r2SCAN meta-GGA predicts that BrInO3Se [Pnma] has a volume of 18.0 Å³ per atom.